{"compound": "InGaZnO4 (R3m) with [Zr_In] = 7.7×10²⁰ cm⁻³ (6.25% of all In sites)", "system": "regular array of neutral impurities, Ga and Zn on separate planes, crystal clamped at its undoped r2SCAN lattice", "method": "r2SCAN", "remark": "not checked against measurements", "mean Δa/a_0 (free cell) [%]": 0.108, "fractional change in the c lattice constant if the supercell were relaxed [%]": -0.017, "lattice strain ε_⊥c for an unconstrained cell [%]": 0.171, "doping-induced linear strain coefficient β (ε = βN) [Å3]": 1.41, "calculated energy gap change attributable purely to doping-induced lattice strain [eV]": -0.009}
{"compound": "bulk Ge (Fd-3m) containing Sn_Ge defects at a site fraction of 0.781% (3.4×10²⁰ cm⁻³)", "system": "neutral dopants in a periodic supercell, undoped r2SCAN lattice parameters", "method": "r2SCAN", "mean Δa/a_0 (free cell) [%]": 0.126, "doping-induced linear strain coefficient β (ε = βN) [Å3]": 3.68}
{"compound": "ZnO (P63mc) with S on 2.78% of the O sites (1.2×10²¹ cm⁻³)", "system": "periodic array of neutral dopants, at the undoped r2SCAN lattice", "method": "r2SCAN", "remark": "not checked against measurements", "mean Δa/a_0 (free cell) [%]": 0.467, "fractional change in the c lattice constant if the supercell were relaxed [%]": 0.507, "lattice strain ε_⊥c for an unconstrained cell [%]": 0.446, "doping-induced linear strain coefficient β (ε = βN) [Å3]": 3.97, "calculated energy gap change attributable purely to doping-induced lattice strain [eV]": -0.022}
{"compound": "GaAs:Sn (F-43m, N_Sn = 8.1×10²⁰ cm⁻³, 3.7% of Ga sites)", "system": "neutral dopants in a periodic supercell, undoped r2SCAN lattice parameters", "method": "r2SCAN", "remark": "rough, as the carriers share unlike valleys", "mean Δa/a_0 (free cell) [%]": 0.533, "doping-induced linear strain coefficient β (ε = βN) [Å3]": 6.55}
{"compound": "SnO2 (P42/mnm) with a substitutional titanium concentration of 1.7×10²¹ cm⁻³ (6.25% of the tin positions)", "system": "neutral dopants in a periodic supercell, undoped r2SCAN lattice parameters", "method": "r2SCAN", "remark": "not checked against measurements", "mean Δa/a_0 (free cell) [%]": -0.276, "fractional change in the c lattice constant if the supercell were relaxed [%]": -0.417, "lattice strain ε_⊥c for an unconstrained cell [%]": -0.205, "doping-induced linear strain coefficient β (ε = βN) [Å3]": -1.60, "calculated energy gap change attributable purely to doping-induced lattice strain [eV]": 0.102}
{"compound": "SiGe (F-43m) with N on 0.926% of the Si sites (2.2×10²⁰ cm⁻³)", "system": "ordered alloy, periodic array of neutral dopants, at the undoped r2SCAN lattice", "method": "r2SCAN", "remark": "not checked against measurements", "mean Δa/a_0 (free cell) [%]": -0.143, "doping-induced linear strain coefficient β (ε = βN) [Å3]": -6.60, "calculated energy gap change attributable purely to doping-induced lattice strain [eV]": -0.007}
{"compound": "B-substituted 3C-SiC (F-43m, 1.56% of the C sublattice, dopant concentration 7.6×10²⁰ cm⁻³)", "system": "neutral dopants in a periodic supercell, undoped r2SCAN lattice parameters", "method": "r2SCAN", "remark": "not checked against measurements", "mean Δa/a_0 (free cell) [%]": 0.123, "doping-induced linear strain coefficient β (ε = βN) [Å3]": 1.63, "calculated energy gap change attributable purely to doping-induced lattice strain [eV]": 0.002}
{"compound": "SiGe (F-43m) with Sn on 3.12% of the Ge sites (7.3×10²⁰ cm⁻³)", "system": "ordered alloy, periodic array of neutral dopants, at the undoped r2SCAN lattice", "method": "r2SCAN", "remark": "not checked against measurements", "mean Δa/a_0 (free cell) [%]": 0.259, "doping-induced linear strain coefficient β (ε = βN) [Å3]": 3.54, "calculated energy gap change attributable purely to doping-induced lattice strain [eV]": 0.012}